DFT results

r²SCAN+rVV10 gives ordered Ba₀.₅Sr₀.₂₅Ca₀.₂₅Se(201̄) (P2/m) (top layer a half-occupied layer of SrCa, then Se) a half the trace of the surface stress tensor (tensile positive) of -0.4 N/m.
DFT (r2SCAN) gives B2 IrAl(100) (Pm3̄m) (top layer a half-occupied layer of Al, then Ir) a half the trace of the surface stress tensor (tensile positive) of 3.2 N/m.